Computed values

formula & symmetry & case & method & calculated VBM–CBM gap [eV] \\
\hline
trigonal NaScSSe & P3m1 & - & DD-RSH-CAM & 3.25 \\
tetragonal TiZnBi & I4/mmm & shear strain of +3.6% between the [110] and [001] directions & HSE06 & 0.00 \\
layered lithium niobite & - & - & MN12-SX & 2.57 \\
LiBiS2 & R-3m & - & HSE06 & 1.99 \\
monoclinic Fr$_2$CuAgS$_3$O & Cm & - & HISS & 2.29 \\
cubic thallium hexafluorosilicate & - & - & HSE06 & 6.26 \\
LaSbO4 & C2/c & - & WC & 2.48 \\
Pb2Sn2S3Te & Amm2 & - & HSE06 & 0.71 \\